First-principles data

LDA predicts that Nb6CoCu (Pm-3) (on the lattice of Mo6CoCu) has a theoretical E_gap of 0.00 eV.

LDA predicts that AuSe2NbO7 (Cmcm) has a theoretical E_gap of 0.58 eV.

RPBE predicts that Tl3BiSbCl9 (P3m1) has a theoretical E_gap of 2.64 eV.

LDA gives Mg3CuO4 (Pm-3m) a theoretical E_gap of 0.00 eV.